DFT-LDA run on Cu2Se4ZnZr (space group I-42m), strained +4.5% in shear between [001] and [100] finished: calculated band gap = 0.80 eV
HSE06 hybrid DFT run on ordered Mg0.5Zn0.5O (space group P-4m2), 5 GPa finished: calculated band gap = 3.81 eV [lab value: Mg0.5Zn0.5O (alloy): band gap 4.5 eV (film, metastable solid solution)]
HSE06 hybrid DFT run on CdLiPTe4 (space group I-4) finished: calculated band gap = 1.37 eV
HSE06 hybrid DFT run on MgPtSc (space group I4mm) finished: calculated band gap = 0.00 eV
revTPSS run on HfO4Zn2 (space group C2/m) finished: calculated band gap = 2.82 eV
HSE06 hybrid DFT run on HfN3Nb2 (space group P-6m2) finished: calculated band gap = 0.00 eV
HISS run on TaFeNiGa (space group I-4m2) finished: calculated band gap = 0.00 eV
PBEsol+U run on titanium orthosilicate (space group I-4m2) finished: calculated band gap = 4.33 eV
HSEsol run on zirconium(IV) sulfide (space group R-3m), 2 GPa finished: calculated band gap = 1.15 eV [lab value: ZrS2 (P-3m1) at ambient pressure: band gap 1.7 eV]
GGA-PBEsol run on Sb3Se2 (space group R-3m), -3.6% biaxial strain in the (0001) plane finished: calculated band gap = 0.00 eV
HSE06 hybrid DFT run on Nb2TaTiW2 (space group Cmmm) finished: calculated band gap = 0.00 eV
HSE12s run on Ta2P3 (space group P-6m2), on the lattice of Mo2P3 finished: calculated band gap = 0.00 eV
HSE06 hybrid DFT run on In3Al2NP4 (space group R3m) finished: calculated band gap = 0.35 eV
HSE06 hybrid DFT run on PbNbO3 (space group Pm-3m) finished: calculated band gap = 0.00 eV
vdW-DF3-opt1 run on Sr2Al2Si2P3N3 (space group P1) finished: calculated band gap = 1.59 eV
HSE06 hybrid DFT run on Ga2HgS2Se2 (space group C2) finished: calculated band gap = 2.16 eV